compound & system & functional & remark & transition-state energy relative to the adsorbed reactant [eV] \\
\hline
SiCl₂N(C(CH₃)(NCH(CH₃)₂))(CH(CH₃)₂)* → iPr-amd* + SiCl₂* on the Co/Si-terminated CoSi(100) surface & iPr-amd: N,N'-diisopropylacetamidinate & rev-vdW-DF2 & this method missed its lab check & 0.22 \\